wurtzite GaN (P63mc), Fe on Ga's site next to Li on Ga's site, charge +1, spin 3, about Cs symmetry, nucleus: Li with 4 N at 1.97 to 2.20 Å, part of the defect, 3.09 Å from the atom with the most spin by DFT-HSE06 (remark: may be spin-contaminated) => A(⁷Li) principal value (smallest in magnitude) 0.25 MHz, ⁷Li principal hyperfine coupling constant of intermediate magnitude 1.28 MHz, largest-magnitude principal component of the ⁷Li HFC tensor 1.69 MHz